DFT results

Q: What does HSE06 hybrid DFT give for the (Y<sub>Hf</sub>–W<sub>Hf</sub>) defect complex in monoclinic HfO<sub>2</sub> (charge 0, spin 1/2, about C1 symmetry, nucleus: O with 1 W at 1.93 Å and 2 Hf at 2.16 to 2.17 Å, 1.93 Å from the atom with the most spin)?
A: The isotropic part of the ¹⁷O hyperfine tensor is 3.68 MHz, the electron–nuclear dipolar coupling constant T for ¹⁷O (A∥ = A<sub>iso</sub> + 2T) is -5.57 MHz, the net unpaired spin inside the atomic Voronoi polyhedron is 0.028 electrons, the integrated s spin density inside the atomic PAW sphere is -0.001 electrons and the p-projected spin magnetization within the atom's PAW sphere is 0.001 electrons.

Q: What does r²SCAN on HSE06 geometries give for the (Ca<sub>Al</sub>–C<sub>O</sub>) defect complex in alpha-Al<sub>2</sub>O<sub>3</sub> (charge -1, spin 1, about C1 symmetry, nucleus: O with 4 Al at 1.85 to 1.97 Å, 2.66 Å from the atom with the most spin) (remark: in a test radical the isotropic part was over 25% off the all-electron value)?
A: The isotropic part of the ¹⁷O hyperfine tensor is -17.5 MHz and the electron–nuclear dipolar coupling constant T for ¹⁷O (A∥ = A<sub>iso</sub> + 2T) is -3.85 MHz.